bare (111)-oriented Cu2O surface, ordered monolayer of the thiol C12H26S (R-SH → RS* + H*, R = dodecyl, H* on a surface anion) / r2SCAN+rVV10 on rev-vdW-DF2 geometries (remark: this kind of calculation missed its lab check; a non-stoichiometric surface may be more stable; at one density or more, the molecules pull a cation off the surface, and may etch it; at one density or more, includes a rearrangement of the surface) / optimal packing density in terms of energy per molecule, comparing 3.23 and 4.84 3.23 molecules/nm²
clean Cu(111), ordered monolayer of the phosphonic acid C18H39O3P (R-PO(OH)2 → RPO3* + H2, R = octadecyl) / rev-vdW-DF2 (remark: this kind of calculation missed its lab check; at one density or more, includes a rearrangement of the surface) / most favourable monolayer density in terms of energy per molecule (of 3.64, 4.55 and 5.21) 4.55 molecules/nm²
clean Mo(110), ordered monolayer of the alkyne C6H10 (R-C≡CH → RCC* + ½ H2, R = butyl) / r2SCAN+rVV10 on rev-vdW-DF2 geometries (remark: this kind of calculation missed its lab check) / most favourable monolayer density in terms of energy per molecule (of 3.58, 4.09 and 4.77) 3.58 molecules/nm²
bare monoclinic HfO2(001), ordered monolayer of the sulfonic acid C8H18O3S (R-SO3H → RSO3* + H*, R = octyl, H* on a surface anion) / r2SCAN+rVV10 on rev-vdW-DF2 geometries (remark: this kind of calculation missed its lab check; at one density or more, includes a rearrangement of the surface) / optimal packing density in terms of energy per molecule, comparing 2.53 and 3.79 2.53 molecules/nm²
bare α-Al2O3(0001), ordered monolayer of the alcohol C18H38O (R-OH → RO* + H*, R = octadecyl, H* on a surface anion) / BEEF-vdW on rev-vdW-DF2 geometries (remark: this kind of calculation missed its lab check) / most favourable monolayer density in terms of energy per molecule (of 2.56, 3.41 and 5.11) 2.56 molecules/nm²
clean W(110), ordered monolayer of the phosphonic acid C12H27O3P (R-PO(OH)2 → RPO3* + H2, R = dodecyl) / BEEF-vdW on rev-vdW-DF2 geometries (remark: this kind of calculation missed its lab check) / most favourable monolayer density in terms of energy per molecule (of 3.54, 4.04 and 4.72) 4.04 molecules/nm²